First-principles data

O2* → 2 O* on O-precovered Ru(0001) (5.9 O/nm²), 1.02 nm² cell; rev-vdW-DF2 (remark: this method missed its lab check on clean surfaces' barriers; any barrier to entering the layer is left out; no saddle, as the path falls straight to the products; the top lies below the separated reactants or products); maximum energy along the proposed reaction path, relative to the gas-phase reactant -1.99 eV
MoO2Br2(a) → MoO2Br(a) + Br(a) on the Mo(110) surface with a preadsorbed silicon density of 10.7 atoms/nm², 1.12 nm² cell; RPBE//rev-vdW-DF2 (remark: no saddle, as the path falls straight to the products; the top lies below the separated reactants or products); maximum energy along the proposed reaction path, relative to the gas-phase reactant -0.77 eV